DFT results

wurtzite GaN with Ca on 8.33% of the cation sites and Ta on 4.17% of the cation sites, stress-free, one quasi-random Ga42Ca4Ta2N48 cell, uniform polarization reversal through the layered hexagonal structure by r2SCAN+rVV10 -> cell volume per cation at the saddle point 23.06 Å³, c/a ratio in the transition-state geometry 1.384, calculated VBM–CBM gap (at the transition state) 1.7 eV
polar orthorhombic (Pca21) ZrO2 with Gd on 6.25% of the cation sites and compensating vacancies on 1.56% of the O sites, (111) film at +2% biaxial strain, one quasi-random Zr30Gd2O63 cell by r2SCAN+rVV10 -> volume per cation 35.17 Å³, d_polar, anion average, referenced to fluorite sites 0.233 Å, average biaxial film stress σf (compressive negative) 6.2 GPa